DFT results

[r2SCAN meta-GGA] V6RuSi (Pm-3): formation energy = -0.40 eV/atom
[r2SCAN meta-GGA] TiReGe (P-62m): formation energy = -0.52 eV/atom
[r2SCAN+rVV10] NaYMgSe3 (R3m): formation energy = -1.79 eV/atom
[r2SCAN+rVV10] TlC4Cl (P1): formation energy = -0.34 eV/atom
[r2SCAN meta-GGA] Ni4H (Pm-3m): formation energy = 0.04 eV/atom
[r2SCAN meta-GGA] LuBe2 (Fd-3m): formation energy = 0.00 eV/atom
[r2SCAN+rVV10] NaMg2InTe4 (I-42m): formation energy = -0.85 eV/atom
[r2SCAN meta-GGA] KPdCrF6 (F-43m): formation energy = -2.54 eV/atom
[DFT (PBE)] Ni2BeB2 (Cmmm): formation energy = -0.21 eV/atom
[r2SCAN meta-GGA] antifluorite Rh2P: formation energy = -0.84 eV/atom
[r2SCAN meta-GGA] ScMn4Be8 (I4/mmm): formation energy = -0.14 eV/atom
[r2SCAN meta-GGA] CaCdS2 (P4/mmm): formation energy = -1.57 eV/atom